Simulation summary

Crystal  Symmetry  Functional  Bulk modulus [GPa]
monoclinic PtNi₂Fe₆  #12  r2SCAN  191